Computed values

| compound | symmetry | case | functional | remark | magnetic moment [Bohr magnetons per atom] |
|---|---|---|---|---|---|
| MoMnBa<sub>2</sub>O<sub>6</sub> | No. 139 | - | RPBE | not the ground state | 0.50 |
| NiZnO<sub>2</sub> | No. 12 | - | LDA | not the ground state | 0.00 |
| Sn<sub>15</sub>Gd<sub>4</sub>Li | No. 166 | - | PBE+U | - | 0.00 |
| VHI | No. 194 | at 4 GPa | PBE | - | 1.00 |